Simulation summary

Compound; Space group; Case; Functional; Remark; Result
BaTi4Se8; R-3m; -; Meep, on r2SCAN+rVV10; -; "wire-grid polarisation extinction ratio for 365 nm light 13.8 dB; wire-grid transmission for the passed polarisation at 365 nm 76 %"
MoGa₁₂; Im3̄m, No. 229; -; r2SCAN; -; "G 58 GPa; Young's modulus E 142 GPa"
strontium chloride hydroxide (Sr(OH)Cl); P6₃mc, No. 186; -; HSE06+D3; -; formation energy from the elements -2.3 eV atom⁻¹
K2MgSnTe4; I-42m; -; HSE06; -; calculated electronic band gap 1.6 eV
HgIn₂O₄; Fd3̄m, No. 227; wavelength: 355, thickness: 2000, diameter: 50, bias: 3, gap: HSE06, bands: semilocal, hole mobility: 20; a device simulation on DFT inputs; with an input set by hand; hole drift mobility in the photodiode 20.0 cm²/(V s)
Fe₅Ga₃Ge₂; P4/mmm, No. 123; -; r2SCAN; -; "highest magnetic moment on any atom 2.82 μB; μ_0M_s 0.00 T; absolute spin polarisation at the Fermi level 0.00 %; E(lowest non-FM order) − E(FM) -61 meV per magnetic atom"
cadmium orthogermanate (Cd₂GeO₄); Pnma, No. 62; (210) face; r2SCAN; -; IP 7.2 eV
Na6SnBr8; Fm-3m; (110) surface; r2SCAN; -; surface energy σ 0.2 J/m²
BiSc₄Te₃; R3m, No. 160; spin-orbit: if heavy; the bands' velocities (r2SCAN, with PBEsol's spin-orbit correction); -; unscreened free-carrier plasma energy (r2SCAN meta-GGA, any SOC correction included) 2.71 eV
Sc7Si2Te2; Imm2; -; r2SCAN+rVV10; the magnetic order is undecided; "highest magnetic moment on any atom 0.38 μB; μ_0M_s 0.00 T; absolute spin polarisation at the Fermi level 0.00 %; E(lowest non-FM order) − E(FM) -1 meV per magnetic atom"
Hf₄SiN₃; P6₃/mmc, No. 194; -; r2SCAN; -; magnetization M 0.0 μB per atom
trigonal barium silicide; -; -; linear response in r2SCAN; -; dimensionless e-ph coupling constant 0.35